Simulation summary

C14H4N2O8Zn2 in #136 was studied in r2SCAN+rVV10, where its density equals 1.54 g/cm³.